Q: What does TASK give for the (110) NbIr8 surface (space group I4/mmm, no. 139) (11.6 Å thick)?
A: The mean density of states in a window of roughly ±0.2 eV centred on EF is 1.012 states/eV per atom.

Task: estimate the PBEsol result for the (110) La2Ni surface (space group C2/m, no. 12) (14.0 Å thick).
Answer: mean density of states in a window of roughly ±0.2 eV centred on EF 1.293 states/eV per atom